Relaxed structures from a DFT study of Nb on Si's site at the C core of the 90° Shockley partial in SiC (F-43m)

They can include metastable forms and reference structures, such as a clean host or a free molecule. Learned potentials proposed many of the starting structures, and made any amorphous part.

The defect in the dipole's cell (C288NbSi287, charge +1), relaxed in r2SCAN:
576
Lattice="15.0888 -15.1411 0.0158 16.9147 15.1411 -0.0209 0 0 12.3218" pbc="T T T"
C 15.709 -12.927 0.026
Si 17.46 -12.29 0.021
C 12.063 -10.4 0.023
C 17.392 -10.405 0.01
Si 13.846 -9.77 0.017
C 8.448 -7.866 0.022
C 13.827 -7.877 0.009
Si 10.248 -7.226 0.008
Si 6.601 -4.69 0.016
C 27.806 -2.877 0.047
C 6.524 -2.802 0.012
Si 2.87 -2.195 0.023
C 2.612 -0.309 0.045
C 29.312 -0.321 0.019
Si 0.809 0.322 0.024
Si 27.493 0.299 0.04
Si 6.052 0.358 0.022
C 27.278 2.197 0.03
Si 23.558 2.793 0.033
Si 29.06 2.846 0.012
C 23.558 4.704 0.019
C 12.87 4.769 -0.004
Si 14.631 5.383 -0.006
Si 19.955 5.355 -0.005
Si 25.363 5.357 0.009
C 14.634 7.262 0.003
C 19.97 7.252 0.001
Si 11.097 7.857 0.011
Si 16.399 7.892 0
Si 21.757 7.893 0.008
C 11.065 9.731 0.038
C 16.357 9.78 0.006
C 21.73 9.792 0.003
Si 12.808 10.379 0.021
Si 18.124 10.411 0.002
C 18.023 12.3 0.002
Si 14.446 12.926 0.014
Si 24.354 -2.389 0.117
Si 10.92 0.502 0.131
C 23.988 -0.541 0.386
Si 8.819 0.504 1.164
C 22.432 -0.502 1.269
C 9.412 -2.728 1.448
C 20.032 -10.375 1.529
C 16.49 -7.886 1.543
C 21.774 -7.893 1.527
Si 18.259 -7.262 1.537
Si 23.546 -7.307 1.54
C 23.533 -5.456 1.543
C 18.285 -5.379 1.531
C 12.973 -5.341 1.546
Si 20.057 -4.783 1.525
Si 9.37 -4.653 1.511
Si 14.777 -4.723 1.539
C 20.143 -2.893 1.509
C 14.887 -2.831 1.537
Si 21.922 -2.366 1.502
Si 16.705 -2.202 1.522
Si 11.342 -2.146 1.522
C 16.966 -0.315 1.507
Si 13.509 0.333 1.547
Si 18.799 0.311 1.465
Si 30.182 0.322 1.549
C 3.261 2.226 1.543
C 13.655 2.225 1.529
C 18.982 2.199 1.505
C 8.454 2.316 1.463
Si 20.815 2.798 1.501
Si 4.985 2.897 1.52
Si 10.205 2.946 1.518
Si 15.431 2.855 1.526
C 15.499 4.742 1.532
C 20.861 4.704 1.529
C 10.223 4.795 1.53
Si 6.699 5.39 1.502
Si 11.99 5.385 1.534
Si 17.278 5.372 1.53
C 11.985 7.252 1.547
C 17.291 7.263 1.539
Si 13.744 7.882 1.543
Si 19.071 7.893 1.54
C 19.038 9.789 1.543
Si 15.456 10.403 1.546
Si 20.819 10.433 1.542
C 15.359 12.291 1.545
Si 17.104 12.934 1.541
C 16.888 14.825 1.539
C 13.058 -12.924 1.573
Si 14.823 -12.29 1.568
C 14.743 -10.402 1.558
Si 11.164 -9.764 1.564
Si 16.51 -9.773 1.551
C 11.144 -7.861 1.553
Si 7.549 -7.218 1.565
Si 12.942 -7.237 1.55
C 7.551 -5.29 1.553
Si 25.274 -4.816 1.606
C 3.821 -2.812 1.566
Si 26.94 -2.263 1.602
Si 5.608 -2.144 1.575
C 26.717 -0.392 1.6
C 5.336 -0.258 1.619
C 11.764 -0.296 1.582
Si 3.481 0.341 1.575
C 24.503 2.24 1.605
Si 26.371 2.832 1.568
C 26.281 4.729 1.554
Si 22.662 5.34 1.56
C 22.672 7.258 1.551
C 13.704 9.763 1.553
C 25.219 -2.925 1.673
Nb 24.686 0.242 2.053
C 9.097 -0.275 2.892
Si 21.523 0.249 2.921
Si 19.344 -2.23 3.045
Si 8.603 -2.1 3.022
C 19.662 -0.341 2.981
C 21.724 2.14 3.042
Si 18.098 2.843 3.048
Si 7.582 2.941 3.013
C 7.583 4.796 3.037
C 15.717 -12.925 3.108
Si 17.469 -12.288 3.103
C 12.069 -10.398 3.104
C 17.397 -10.404 3.091
Si 13.851 -9.768 3.098
Si 19.152 -9.768 3.08
C 8.449 -7.867 3.104
C 13.831 -7.876 3.089
C 19.131 -7.895 3.076
Si 15.614 -7.251 3.084
Si 20.893 -7.289 3.07
Si 10.245 -7.214 3.091
C 15.65 -5.361 3.077
C 20.897 -5.43 3.07
C 10.261 -5.292 3.074
Si 22.662 -4.872 3.08
Si 12.086 -4.695 3.085
Si 17.434 -4.736 3.07
Si 6.652 -4.631 3.099
C 22.66 -3.042 3.074
C 27.839 -2.887 3.121
C 12.17 -2.799 3.09
C 17.548 -2.845 3.059
C 6.645 -2.667 3.098
Si 2.864 -2.197 3.101
Si 14.03 -2.185 3.078
C 2.623 -0.307 3.101
C 14.311 -0.302 3.096
C 29.366 -0.323 3.097
Si 0.826 0.324 3.095
Si 10.871 0.349 3.084
Si 16.121 0.328 3.061
Si 27.569 0.301 3.104
C 11.021 2.239 3.052
C 16.297 2.216 3.059
C 27.287 2.199 3.11
C 5.825 2.347 3.072
Si 12.794 2.859 3.064
Si 29.071 2.851 3.095
C 12.849 4.741 3.072
C 18.166 4.736 3.064
C 23.568 4.692 3.12
Si 9.345 5.394 3.065
Si 14.62 5.369 3.072
Si 19.963 5.357 3.068
Si 25.372 5.356 3.1
C 9.339 7.249 3.072
C 14.626 7.252 3.081
C 19.98 7.263 3.077
Si 11.103 7.856 3.088
Si 16.394 7.887 3.08
Si 21.772 7.911 3.086
C 11.08 9.72 3.112
C 16.354 9.775 3.085
C 21.761 9.832 3.082
Si 12.822 10.372 3.099
Si 18.12 10.409 3.083
C 18.02 12.298 3.082
Si 14.471 12.922 3.09
Si 6.014 0.497 3.222
Si 23.57 2.776 3.168
Si 24.333 -2.388 3.289
C 23.819 -0.568 3.888
Si 8.109 0.507 4.251
C 22.311 -0.528 4.395
Si 18.792 0.311 4.543
C 8.443 2.317 4.547
C 14.742 -10.403 4.64
C 20.031 -10.369 4.629
Si 11.162 -9.766 4.644
Si 16.511 -9.773 4.632
C 11.145 -7.863 4.63
C 16.491 -7.887 4.625
C 21.778 -7.888 4.612
Si 18.259 -7.26 4.617
Si 23.547 -7.295 4.628
Si 7.546 -7.221 4.643
Si 12.941 -7.24 4.628
C 18.285 -5.381 4.612
C 23.544 -5.439 4.632
C 7.55 -5.295 4.638
C 12.975 -5.345 4.62
Si 20.055 -4.78 4.608
Si 9.366 -4.655 4.626
Si 14.778 -4.725 4.616
C 20.127 -2.904 4.599
C 3.802 -2.831 4.636
C 14.892 -2.836 4.61
C 9.405 -2.73 4.62
Si 21.889 -2.354 4.598
Si 16.706 -2.203 4.597
Si 5.573 -2.145 4.636
Si 11.299 -2.149 4.645
C 26.762 -0.368 4.616
C 16.975 -0.318 4.581
Si 13.445 0.344 4.632
Si 30.202 0.32 4.639
C 3.255 2.227 4.634
C 13.644 2.226 4.607
C 18.974 2.2 4.58
Si 20.797 2.806 4.582
Si 4.981 2.904 4.624
Si 10.199 2.899 4.591
Si 15.429 2.851 4.599
C 15.496 4.74 4.61
C 20.854 4.71 4.604
C 26.289 4.725 4.636
C 10.219 4.765 4.6
Si 22.655 5.347 4.641
Si 6.701 5.391 4.588
Si 11.984 5.374 4.615
Si 17.277 5.368 4.607
C 11.984 7.244 4.626
C 17.288 7.258 4.617
C 22.668 7.262 4.629
Si 13.744 7.873 4.624
Si 19.069 7.887 4.618
C 13.709 9.751 4.633
C 19.033 9.781 4.622
Si 15.459 10.399 4.629
Si 20.812 10.424 4.621
C 15.366 12.288 4.631
Si 17.112 12.932 4.627
C 16.913 14.826 4.625
C 13.056 -12.928 4.66
Si 14.823 -12.292 4.652
Si 25.301 -4.838 4.681
C 25.286 -2.987 4.74
Si 26.966 -2.27 4.66
C 5.161 -0.284 4.691
C 11.585 -0.266 4.686
Si 3.417 0.333 4.662
C 24.583 2.136 4.731
Si 26.366 2.827 4.666
Si 25.014 0.253 5.042
C 7.826 -0.285 5.963
Si 21.48 0.251 6.008
C 17.533 -2.847 6.142
Si 14.037 -2.194 6.149
Si 19.325 -2.228 6.127
Si 8.32 -2.136 6.095
C 14.308 -0.311 6.144
C 19.625 -0.344 6.066
Si 16.11 0.324 6.12
C 21.695 2.15 6.104
C 16.29 2.213 6.136
C 5.877 2.252 6.149
C 11.078 2.345 6.145
Si 18.091 2.84 6.126
Si 7.592 2.928 6.1
Si 12.83 2.901 6.149
C 18.16 4.731 6.145
C 7.582 4.783 6.122
Si 9.347 5.379 6.139
Si 19.955 5.351 6.149
C 9.341 7.233 6.147
C 15.713 -12.926 6.195
Si 17.463 -12.286 6.186
C 12.058 -10.409 6.186
C 17.397 -10.399 6.173
Si 13.842 -9.773 6.18
Si 19.15 -9.748 6.162
C 8.444 -7.875 6.184
C 13.825 -7.88 6.171
C 19.137 -7.875 6.158
Si 15.609 -7.254 6.165
Si 20.905 -7.265 6.152
Si 10.243 -7.232 6.17
C 15.643 -5.363 6.159
C 20.924 -5.39 6.151
C 10.273 -5.323 6.153
Si 22.697 -4.802 6.168
Si 6.599 -4.691 6.178
Si 12.092 -4.71 6.16
Si 17.428 -4.738 6.151
C 22.751 -2.913 6.161
C 27.839 -2.911 6.197
C 6.523 -2.802 6.173
C 12.198 -2.82 6.154
Si 2.871 -2.196 6.189
C 2.617 -0.309 6.216
C 29.364 -0.334 6.176
Si 0.818 0.323 6.203
Si 27.576 0.27 6.161
Si 6.051 0.358 6.185
C 27.274 2.164 6.202
Si 23.542 2.762 6.211
Si 29.054 2.838 6.185
C 23.553 4.685 6.18
C 12.869 4.769 6.155
Si 25.356 5.342 6.175
Si 14.631 5.382 6.154
C 19.969 7.25 6.158
C 14.633 7.262 6.165
Si 11.103 7.846 6.173
Si 16.398 7.891 6.162
Si 21.756 7.891 6.167
C 11.08 9.708 6.204
C 16.356 9.778 6.17
C 21.729 9.791 6.163
Si 12.823 10.357 6.177
Si 18.123 10.409 6.166
C 18.024 12.299 6.17
Si 14.468 12.911 6.176
Si 24.519 -2.332 6.323
Si 10.921 0.501 6.29
C 25.072 -0.51 6.805
Si 8.82 0.502 7.324
C 26.572 -0.492 7.547
C 9.412 -2.73 7.609
C 22.145 -0.391 7.585
Si 18.746 0.309 7.623
C 8.455 2.315 7.623
C 13.049 -12.934 7.741
Si 14.816 -12.295 7.733
C 14.738 -10.406 7.72
C 20.032 -10.374 7.69
Si 11.133 -9.798 7.725
Si 16.507 -9.774 7.713
C 11.13 -7.883 7.714
C 16.489 -7.887 7.704
C 21.775 -7.893 7.688
Si 12.93 -7.25 7.711
Si 18.259 -7.258 7.698
Si 23.545 -7.309 7.698
Si 7.545 -7.224 7.724
C 23.538 -5.461 7.702
C 12.965 -5.35 7.706
C 18.286 -5.375 7.691
C 7.55 -5.293 7.713
Si 20.058 -4.765 7.688
Si 9.368 -4.656 7.671
Si 14.769 -4.729 7.699
C 20.137 -2.878 7.673
C 3.821 -2.814 7.73
C 14.875 -2.836 7.695
Si 21.906 -2.286 7.679
Si 26.953 -2.331 7.746
Si 16.688 -2.206 7.68
Si 5.608 -2.144 7.737
Si 11.342 -2.148 7.681
C 11.767 -0.298 7.741
C 16.933 -0.319 7.662
Si 3.482 0.341 7.743
Si 13.512 0.331 7.705
Si 30.153 0.314 7.73
C 3.263 2.226 7.707
C 13.657 2.223 7.689
C 18.964 2.196 7.663
Si 26.265 2.734 7.734
Si 20.792 2.804 7.665
Si 4.986 2.898 7.682
Si 10.206 2.943 7.678
Si 15.434 2.851 7.684
C 15.5 4.74 7.692
C 20.85 4.707 7.689
C 26.243 4.67 7.712
C 10.224 4.79 7.689
Si 22.654 5.335 7.719
Si 6.699 5.391 7.662
Si 11.991 5.38 7.697
Si 17.279 5.368 7.69
C 11.987 7.245 7.712
C 17.29 7.26 7.7
C 22.668 7.255 7.709
Si 13.744 7.878 7.71
Si 19.071 7.89 7.7
C 13.703 9.759 7.724
C 19.037 9.786 7.706
Si 15.454 10.399 7.714
Si 20.818 10.432 7.704
C 15.354 12.287 7.72
Si 17.099 12.931 7.712
C 16.871 14.823 7.716
Si 25.284 -4.85 7.777
C 5.336 -0.259 7.783
C 24.373 2.109 7.8
C 25.253 -3.008 7.865
Si 23.877 0.237 7.985
C 9.099 -0.276 9.052
Si 21.307 0.256 9.109
Si 19.15 -9.77 9.24
C 13.821 -7.887 9.249
C 19.128 -7.898 9.236
Si 15.605 -7.259 9.243
Si 20.89 -7.291 9.229
Si 10.237 -7.225 9.25
C 15.64 -5.369 9.237
C 20.893 -5.433 9.227
C 10.257 -5.298 9.234
Si 22.657 -4.872 9.228
Si 12.081 -4.7 9.245
Si 17.422 -4.742 9.229
C 22.658 -3.046 9.21
C 17.522 -2.853 9.219
Si 14.025 -2.189 9.24
Si 19.304 -2.234 9.206
Si 8.604 -2.101 9.183
C 19.526 -0.342 9.177
C 29.226 -0.331 9.239
Si 10.874 0.347 9.245
Si 16.11 0.324 9.229
Si 27.334 0.265 9.225
C 21.653 2.147 9.226
C 11.023 2.237 9.213
C 16.294 2.212 9.224
C 5.827 2.345 9.232
Si 18.093 2.84 9.215
Si 29.028 2.821 9.249
Si 7.583 2.939 9.172
Si 12.796 2.856 9.226
C 12.85 4.738 9.236
C 18.164 4.734 9.228
C 7.583 4.792 9.196
Si 9.346 5.388 9.224
Si 14.621 5.367 9.235
Si 19.96 5.357 9.232
C 9.339 7.239 9.229
C 14.626 7.251 9.247
C 19.979 7.263 9.239
Si 16.394 7.885 9.243
Si 21.771 7.91 9.245
C 21.761 9.831 9.242
Si 18.119 10.407 9.246
C 18.016 12.296 9.247
C 15.715 -12.927 9.27
Si 17.467 -12.29 9.264
C 12.047 -10.421 9.263
C 17.395 -10.407 9.251
Si 13.834 -9.782 9.257
C 8.442 -7.879 9.263
Si 6.652 -4.632 9.259
C 27.812 -2.886 9.308
C 12.166 -2.802 9.251
C 6.646 -2.668 9.258
Si 2.861 -2.199 9.265
C 2.616 -0.309 9.266
C 14.305 -0.306 9.261
Si 0.814 0.323 9.262
C 27.228 2.163 9.26
Si 23.514 2.77 9.318
C 23.543 4.688 9.28
Si 25.352 5.336 9.254
Si 11.102 7.844 9.257
C 11.077 9.702 9.289
C 16.352 9.774 9.251
Si 12.81 10.368 9.272
Si 14.439 12.921 9.257
Si 24.326 -2.356 9.383
Si 6.017 0.496 9.383
C 23.777 -0.524 9.76
Si 8.112 0.506 10.412
C 22.258 -0.543 10.466
C 20.105 -2.915 10.746
Si 21.866 -2.376 10.719
Si 18.751 0.311 10.737
C 8.444 2.316 10.708
Si 6.699 5.385 10.747
C 13.038 -12.932 10.808
Si 14.811 -12.299 10.805
C 14.735 -10.409 10.798
C 20.029 -10.374 10.789
Si 11.151 -9.774 10.802
Si 16.504 -9.778 10.791
C 11.14 -7.868 10.79
C 16.484 -7.892 10.784
C 21.773 -7.899 10.769
Si 18.252 -7.268 10.776
Si 23.543 -7.31 10.78
Si 7.545 -7.221 10.801
Si 12.937 -7.244 10.788
C 23.531 -5.461 10.779
C 18.274 -5.388 10.77
C 7.55 -5.295 10.798
C 12.971 -5.349 10.781
Si 20.042 -4.793 10.762
Si 25.273 -4.83 10.834
Si 9.366 -4.656 10.786
Si 14.774 -4.729 10.778
C 3.804 -2.832 10.796
C 14.886 -2.839 10.774
C 9.405 -2.73 10.781
Si 26.902 -2.253 10.845
Si 16.696 -2.207 10.765
Si 5.573 -2.145 10.796
Si 11.299 -2.15 10.807
C 5.163 -0.285 10.85
C 11.585 -0.267 10.849
C 16.95 -0.32 10.766
Si 3.418 0.332 10.82
Si 13.445 0.343 10.798
Si 30.126 0.316 10.783
C 3.255 2.224 10.793
C 13.644 2.225 10.771
C 18.961 2.201 10.76
Si 15.429 2.849 10.765
Si 20.784 2.815 10.758
Si 26.331 2.813 10.815
Si 4.981 2.901 10.784
Si 10.2 2.898 10.752
C 15.497 4.738 10.773
C 20.847 4.716 10.778
C 26.276 4.716 10.794
C 10.219 4.764 10.761
Si 11.985 5.372 10.779
Si 17.278 5.367 10.771
Si 22.649 5.354 10.8
C 11.983 7.241 10.794
C 17.29 7.257 10.78
C 22.666 7.266 10.79
Si 13.742 7.876 10.79
Si 19.07 7.887 10.781
C 13.701 9.758 10.804
C 19.034 9.78 10.783
Si 15.452 10.403 10.792
Si 20.813 10.423 10.782
C 15.35 12.295 10.795
Si 17.097 12.934 10.786
C 16.868 14.826 10.776
C 25.218 -2.96 10.891
C 26.584 -0.36 10.862
C 24.53 2.152 10.876
Si 24.748 0.266 11.058
C 7.827 -0.285 12.123
Si 21.547 0.237 12.112
C 19.668 -0.347 12.233
Si 19.145 -9.758 12.321
C 19.125 -7.89 12.317
Si 15.61 -7.253 12.325
Si 20.891 -7.29 12.309
C 15.644 -5.362 12.32
C 20.894 -5.43 12.306
C 10.275 -5.319 12.314
Si 22.659 -4.873 12.312
Si 12.094 -4.707 12.321
Si 17.428 -4.74 12.311
C 22.663 -3.036 12.288
C 12.2 -2.818 12.317
C 17.539 -2.848 12.304
Si 14.038 -2.193 12.315
Si 19.334 -2.234 12.284
Si 8.32 -2.136 12.256
C 14.306 -0.31 12.315
Si 16.107 0.325 12.298
C 21.723 2.139 12.275
C 16.289 2.214 12.306
C 5.877 2.252 12.309
C 11.077 2.347 12.307
Si 18.089 2.844 12.298
Si 7.592 2.928 12.26
Si 12.829 2.902 12.311
C 18.16 4.734 12.311
C 7.581 4.783 12.282
Si 9.346 5.38 12.3
C 9.338 7.236 12.307
